DFT results

PBEsol predicts that a selenium dopant on an arsenic site (Se_As) (site 2 of 3) in In6NAs5 (Cm) (1 in 15) has a computed gap between filled and empty levels of 0.000 eV.
r2SCAN gives the (010) facet of Nb2W2Mo intermetallic (Fmm2) (4.5 Å film) a mean distance to the nearest neighbour of 2.610 Å, a distance between the film's outermost nuclei of 2.404 Å and a shortest distance between two atoms of 2.491 Å.
HISS predicts that CoAs2O6(11-20) surface (P-31m) (4.8 Å film) (remark: not the ground state) has a largest spin moment on one atom of 2.687 μB.
PET-OMat-S (machine-learned potential) gives Ni5PtAl2 intermetallic (I4/mmm) an elastic Debye temperature of 434.5 K.